Calculated properties

[HSE06 hybrid DFT] O vacancy with added H and F near the interface of Si4O5N2 on Si(001), 0.3 Å into the amorphous Si4O5N2 from interface 1 (remark: one site in one model; its depth differs with its charge; not checked against measurements): passivation energy relative to free H and F atoms (positive for binding), charge state 0 unchanged = 7.71 eV, binding energy (positive if bound) relative to a free H atom and a free F atom (Fermi level at the VBM of Si) = 7.71 eV, binding energy (positive if bound) relative to a free H atom and a free F atom (Fermi level at mid-gap of Si) = 7.71 eV, binding energy (positive if bound) relative to a free H atom and a free F atom (Fermi level at the CBM of Si) = 7.71 eV
[HISS] regular As-As bond with added H and F near the interface of Al2O3 on As-terminated In0.5Ga0.5As(001), 1.2 Å into the In0.5Ga0.5As from interface 1, the upper As-terminated (001) face of In0.5Ga0.5As against Al2O3 (remark: one site in one model; includes a wider rearrangement of the stack; not checked against measurements): passivation energy relative to free H and F atoms (positive for binding), charge state +1 unchanged = 7.61 eV, passivation energy relative to free H and F atoms (positive for binding), charge state 0 unchanged = 7.80 eV, binding energy (positive if bound) relative to a free H atom and a free F atom (Fermi level at the VBM of In0.5Ga0.5As) = 7.73 eV, binding energy (positive if bound) relative to a free H atom and a free F atom (Fermi level at mid-gap of In0.5Ga0.5As) = 7.80 eV, binding energy (positive if bound) relative to a free H atom and a free F atom (Fermi level at the CBM of In0.5Ga0.5As) = 7.80 eV